Simulation summary

Al2GaInSc2N6 in #38 by DFT-LDA (remark: doubtful: it includes the strain energy of another functional's geometry) => alloy formation enthalpy from the I4mm parent compounds ScInAlN<sub>3</sub> and ScGaAlN<sub>3</sub> 16.08 meV per atom